Simulation summary

The band of the N-H stretch of hydrogen-bonded NH bonded to two Si (one mode per cell) at the reacting site after the step O-H* + Hf(NMe2)4 → O-Hf(NMe2)3* + HNMe2 on β-Si₃N₄(0001) with 6.0 OH/nm² and 6.0 NH/nm² (simulation cell of 1.5 nm²) was studied in r2SCAN+rVV10 (remark: such values missed their lab check in r2SCAN+rVV10; the product may have lower forms; rough for a hydrogen-bonded group), where its anharmonic wavenumber (Morse estimate) equals 3362 cm-1.

Within one-shot HSE06 on r2SCAN+rVV10 orbitals and geometries, a free-standing (101) slab of tetragonal (P42/nmc) Hf₀.₅Zr₀.₅O₂ with 6 cation layers (indexed on a 3.6 × 3.6 × 5.2 Å cell, Hf/Zr in alternating planes, bare, 2 Lu_Hf + 1 V_O per 45 Å² cell, dopants in the middle layers) (remark: not checked against measurements; the doped film is only metastable; includes a rearrangement of a face) is found to have a solution energy (taking up bixbyite Lu2O3 and giving off monoclinic HfO2) of -0.134 eV per Lu.

The complex formed by O at an interstitial site and a N substitutional (Oᵢ–N_Ge) in diamond-cubic germanium (Fd3̄m) (in the 0 charge state with spin 1/2, roughly C1 point symmetry, at the measured lattice) was studied in DD-PBE0 on HSE06 geometries, where its net spin on all the Ge atoms equals 0.90 electrons, its net spin on all the N atoms equals 0.09 electrons and its net spin on all the O atoms equals 0.01 electrons.

An ordered monolayer of the carboxylic acid C19H38O2 (R-COOH → RCOO* + ½ H2, R = octadecyl) on bare CoSi2(111), ending in a Si-Co-Si trilayer (molecular coverage 3.28 nm⁻², 2 per periodic cell) was studied in r2SCAN+rVV10 on rev-vdW-DF2 geometries (remark: not checked against measurements), where its reaction energy per molecule (from the uncoated surface and the gas, negative if favourable) equals -2.60 eV and its work function of the uncoated surface equals 5.34 eV.

a regular silicon–oxygen bond near the interface of monoclinic HfO₂(001) on amorphous SiO₂ (0.6 Å into the amorphous SiO2 from interface 1, total charge 0, reaction: Si-O + a free H atom → Si• + H-O) was studied in HISS (remark: one path at one site in one model; the bonds that change differ from those named; the path may cross electronic states; not checked against measurements), where its energy of the transition state relative to the neutral site alone and a free H atom equals 0.65 eV.

Substitutional Ge on the P site (Ge_P) in cubic Al₃InP₄ (P4̄3m) (chemically ordered alloy) was studied in DD-RSH-CAM (remark: this method missed its lab check on levels), where its zero phonon line (electron capture at charge 0) equals 1.66 eV, its relaxation energy (electron capture at charge 0) equals 0.33 eV, its mean phonon energy (electron capture at charge 0) equals 31 meV, its lower bound on the Huang Rhys factor (electron capture at charge 0) equals 10.6, its classical barrier to nonradiative capture (electron capture at charge 0) equals 1.33 eV and its emission peak if radiative (electron capture at charge 0) equals 1.33 eV.

the bcc-Mo Σ19 (116)[11̄0] symmetric tilt grain boundary containing Sc (at interstitial sites, 1.63 atoms nm⁻² of solute) was studied in r2SCAN, where its shortest Sc-Mo distance equals 2.73 Å, its Bader charge of the Sc solute equals 1.55 e and its expansion normal to the boundary, relative to the clean one equals 0.23 Å.

A Si atom (bonded to 3 O at 1.64 to 1.65 Å and 1 N at 1.67 Å; bonded to the added N; 3.6 Å into the amorphous SiO2 from the electrode's outer plane) at N on O's site (2.1 Å into the amorphous SiO2 from the electrode's outer plane) in a stack of amorphous layers of HfO₂ and SiO₂ between TiN(001) contacts with 1.7 × 10¹⁴ cm⁻² of additional oxygen was studied in PBEsol ΔSCF on r2SCAN geometries (remark: atoms' shifts narrowly missed their lab check; one small model of the interface; the stack has a lower, rebuilt form; the frozen core made Si's shifts 12% too large in test molecules), where its core-level Si 2p binding-energy shift (relative to the same atom without the defect) equals -0.83 eV, its initial-state part of the Si 2p shift (relative to the same atom without the defect) equals -0.57 eV and its final-state (screening) part of the Si 2p shift (relative to the same atom without the defect) equals -0.26 eV.

Si diffusing by the vacancy mechanism in cubic TiRu (Pm3̄m) (Ru-substitutional, in a pair with V_Ru, rich limits at Δμi = 0 or zero vacancy formation energy, whichever is reached first, without other compounds) was studied in PBEsol on r2SCAN geometries (remark: the same calculation in r2SCAN missed its lab check; a structure wasn't relaxed in its final electronic state; an upper bound; diffusion in real samples may be far faster), where its activation energy of diffusion with equilibrium vacancies (Ru-rich) equals 6.53 eV and its activation energy of diffusion with equilibrium vacancies (Ti-rich) equals 5.02 eV.

Within LAK on r2SCAN geometries, the 24 Zn atoms in amorphous In-Zn oxide (In:Zn = 2:1) (defect-free, quenched sample 8) (remark: such values missed their lab check; a learned potential made the glass) is found to have a mean size of the quadrupole coupling C_Q of ⁶⁷Zn (over all) of 20.4 MHz, a mean size of the quadrupole coupling C_Q of ⁶⁷Zn (over the 19 bonded to 4 O) of 20.9 MHz and a mean size of the quadrupole coupling C_Q of ⁶⁷Zn (over the 5 bonded to 5 O) of 18.3 MHz.

A Ga atom (neighbours O at 1.86, 1.88, 1.89, 1.94 and 2.14 Å; nearest metal Zn at 2.94 Å; 4.63 Å from the defect) at an O vacancy holding one H (charge 0; as H on metal; the missing O was bonded to 3 Ga; nearest metals Ga at 1.7 Å, Ga at 1.9 Å, Ga at 2.3 Å, Zn at 3.4 Å and Zn at 3.7 Å) in Ga-Zn-O in the amorphous phase (Ga:Zn at. ratio 1:2) was studied in LAK on r2SCAN geometries (remark: not checked against measurements; a learned potential made the glass; it may ionize in a larger cell; the isotropic part lacks core polarization; this form is never the stable one in HSE06), where its isotropic ⁶⁹Ga hyperfine coupling equals 144 MHz, its principal ⁶⁹Ga hyperfine value (smallest in size) equals 140 MHz, its principal ⁶⁹Ga hyperfine value (middle in size) equals 140 MHz and its principal ⁶⁹Ga hyperfine value (largest in size) equals 152 MHz.

Within optB88-vdW on rev-vdW-DF2 geometries, an ordered monolayer of the phosphonic acid C10H6F17O3P (R-PO(OH)2 → RPO3H* + ½ H2, R = 1H,1H,2H,2H-perfluorodecyl) on clean Ir(111) single-crystal surface (molecular coverage 2.24 nm⁻², 1 per periodic cell) (remark: this kind of calculation missed its lab check; such changes were mostly too negative; noisy by about 0.05 eV) is found to have a change in work function on coating of -0.87 eV.

Within PBEsol on HSE06 geometries, Al on In's site next to Al on In's site in bixbyite In2O3 (Ia-3) (charge +1, spin 1/2, on the In site with 6 O at a mean 2.18 Å and the In site with 6 O at a mean 2.19 Å, about C1 symmetry, nucleus: In with 6 O at 2.11 to 2.32 Å, 2.32 Å from the atom with the most spin) is found to have a quadrupole coupling eQVzz/h of ¹¹⁵In of -150 MHz and a net spin on the atom (in its Voronoi cell) of -0.003 electrons.

The complex formed by substitutional N on the O site and substitutional F on the O site (N_O–F_O) in α-alumina (R3̄c) (charge +1, spin 1/2, about C1 symmetry, nucleus: O with 4 Al at 1.85 to 2.02 Å, 2.64 Å from the atom with the most spin) was studied in HSE06, where its principal ¹⁷O hyperfine value (smallest in size) equals -7.30 MHz, its principal ¹⁷O hyperfine value (middle in size) equals -7.34 MHz, its principal ¹⁷O hyperfine value (largest in size) equals -27.5 MHz and its core-polarization part of the isotropic ¹⁷O hyperfine coupling equals 5.18 MHz.

Within RPBE//r2SCAN+rVV10, the reaction N-H* + SiH3(NiPr2) → N-SiH3* + HNiPr2 (first ligand exchange) on TiN(111) terminated by a full NH layer at the next N lattice sites (surface supercell of 0.93 nm²) (remark: r2SCAN+rVV10 missed its lab check on barriers) is found to have an activation barrier (from the adsorbed state) of 2.11 eV, a transition-state energy (relative to the separated reactants) of 2.64 eV, a reverse barrier (from the adsorbed products) of 2.58 eV and an overall barrier (largest rise from any state to a later one, desorption included) of 2.64 eV.

ferroelectric orthorhombic (Pca2_1) HfO₂(111) sandwiched between short-circuited Ag(111) electrodes (single-domain film of 6 cation layers, sharp interfaces, fcc Ag electrodes strained to the film lattice, P relative to cubic fluorite) was studied in PBEsol with a finer k-mesh on r2SCAN+rVV10 geometries (remark: the same calculation in HSE06 missed its lab check; the electrode is strained by up to 7.0%; an electrode reconstructed), where its electron barrier (interface that the polarization points away from) equals 1.71 eV, its electron barrier (interface that the polarization points toward) equals 1.13 eV, its hole barrier (interface that the polarization points away from) equals 2.64 eV and its hole barrier (interface that the polarization points toward) equals 3.22 eV.

H-capped 4H-SiC(0001) with 9.2 H per nm² swapped for Br (one H on every top Si before exchange) (cell area 0.98 nm²) was studied in r2SCAN+rVV10 (remark: a rebuilt layer, which a real surface needn't reach; on the hexagonally stacked one of this polytype's two terraces), where its mean Bader charge before the modification (surface Si bonded to 1 Br of the added atoms) equals 2.87 e, its mean Bader charge after the modification (surface Si bonded to 1 Br of the added atoms) equals 2.85 e, its mean length of the intact back bonds to C before the modification (surface Si bonded to 1 Br of the added atoms) equals 1.879 Å and its mean length of the intact back bonds to C after the modification (surface Si bonded to 1 Br of the added atoms) equals 1.877 Å.

Within ωB97M-V/SMD//B3LYP-D4 with no outer waters, aqueous [Ni(NH2OH)(OH)(H2O)4]⁺ (octahedral, triplet, ligand bound by 1 amine N, protonated at O on N; ligand, in any protonation state: hydroxylamine) is found to have an intrinsic atomic orbital charge on Ni of 1.36 e, an intrinsic atomic orbital charge on the NH2OH ligand of -0.01 e, a mean intrinsic atomic orbital charge per water ligand of 0.08 e, an intrinsic atomic orbital charge on the hydroxide ligand of -0.69 e, an intrinsic atomic orbital charge on the most positive H of 0.432 e and a spin population on Ni of 1.75.

Within PBEsol on HSE06 geometries, the complex formed by substitutional P on the N site and substitutional Li on the Ga site (P_N–Li_Ga) in wurtzite gallium nitride (P6₃mc) (charge +1, spin 1/2, about C1 symmetry, nucleus: Ga with 4 N at 1.92 to 2.00 Å, 3.03 Å from the atom with the most spin) (remark: this charge is never the stable one; the isotropic part lacks core polarization) is found to have an isotropic ⁶⁹Ga hyperfine coupling a of 12.5 MHz and an axial ⁶⁹Ga hyperfine coupling b (A∥ = a + 2b) of 1.20 MHz.

Within r2SCAN, CuI (F-43m) (in shear on (111) along [-1-12], other stresses relaxed) is found to have a stiffness of the softest long-wavelength acoustic wave (at 28% shear strain) of 0.6 GPa.

the surface reaction Si₂H₆* → SiH₃SiH₂* + H* on silicon-terminated tetragonal MoSi₂(112) precovered with 2.4 (CH₃)₃CN/nm² (A = 1.65 nm²) was studied in RPBE//rev-vdW-DF2 (remark: not checked against measurements), where its reaction energy (each species adsorbed separately) equals -0.21 eV.

the surface reaction WOCl₄* → WCl₄* + O* on silicon-terminated tetragonal WSi₂(112) precovered with 3.2 N(CH₃)₂/nm² (A = 1.24 nm²) was studied in harmonic transition-state theory on RPBE//rev-vdW-DF2 (remark: the barrier may be far too high, as the path may not begin at the reactant's lowest pose; the surface itself rearranges; the path may rise further; only an estimate, as no saddle converged; may be too fast, as any rise to the separated fragments isn't counted; the reactant is unbound in this method, so this means little), where its log10 of the forward rate constant in s⁻¹ (200 °C) equals 2.9, its log10 of the forward rate constant in s⁻¹ (300 °C) equals 4.6 and its log10 of the forward rate constant in s⁻¹ (400 °C) equals 5.9.

Substitutional N on the O site (N_O) in bixbyite yttrium oxide (N↑ − N↓ equivalent to 1 μB at q = 0 and 0 μB at q = -1) was studied in DD-r2SCAN (remark: such barriers missed their lab check, and real ones can be far lower), where its classical capture barrier from the configuration-coordinate curves (electron capture at charge 0) equals 1.33 eV and its Marcus capture barrier (electron capture at charge 0) equals 1.28 eV.

Within r2SCAN with a full core hole, an O atom (neighbours Ga at 1.85 Å (which has 4 O), Ga at 1.87 Å (4 O), Zn at 2.00 Å (3 O), Zn at 2.43 Å (4 O); 3.48 Å from the defect) at an O vacancy (charge 0; the missing O was bonded to 2 Ga and 1 Zn; nearest metals Ga at 1.4 Å, Zn at 1.8 Å, Ga at 2.1 Å, Ga at 3.3 Å and Zn at 3.3 Å) in Ga-Zn-O in the amorphous phase (Ga:Zn at. ratio 1:1) (remark: such values missed their lab check; a learned potential made the glass) is found to have a shift of the onset of the O K-edge absorption (relative to the same atom without the defect) of -0.47 eV and a shift of the centroid of the O K-edge absorption (relative to the same atom without the defect) of 0.17 eV.